Calculations on the polar dissociation of an isolated SO(OH)$_{2}$ molecule to SO(OH)⁺ and OH⁻ by electron impact (parent molecule: sulfurous acid) with ωB97M-V//ωB97X-D3(BJ) (remark: not checked against measurements) yield a thermodynamic energy threshold E$_{thr}$ at 0 K of 10.18 eV.
With B2GP-PLYP-D3(BJ)//ωB97X-D3(BJ), we obtain for the gas-phase dissociative ionization e⁻ + Nb(vinyl)F4 → Nb(vinyl)F3⁺ (rearranged) + F + 2 e⁻ (remark: not checked against measurements) a thermodynamic energy threshold E$_{thr}$ at 0 K of 12.72 eV.